Computed values

| Compound | Space group | Case | Method | Calculated energy gap [eV] |
|---|---|---|---|---|
| Pd4AuSn | C2/m | (110) surface, 7.1 Å film | r2SCAN+D3(BJ)+SOC | 0.00 |
| CaNi4Sn6(001) slab | I-42m, #121 | 14.0 Å thick layer | HSE | 0.00 |
| ordered Cd0.6Hg0.4Se0.4Te0.6(010) slab | Cm, #8 | 9.0 Å thick layer | HSE | 1.72 |
| RuPt8 | I4/mmm | (110) surface, 11.7 Å film | r²SCAN | 0.00 |
| LaTlSSe | R3m, #160 | - | HSE | 2.53 |
| ScCuSe2 | C2/m, #12 | - | HSE12s | 1.77 |
| NbSn2Se2S4 | C2/m, #12 | - | r2SCAN+D3(BJ)-ATM | 0.00 |
| V4Ru4Ir5(101) slab | I4/m, #87 | 10.5 Å thick layer | HSE12s | 0.00 |